When Ta2VMn3Sn2 in Amm2 is calculated with PBEsol, the avg. distance from Ta to its 12 NNs is 2.790 Å.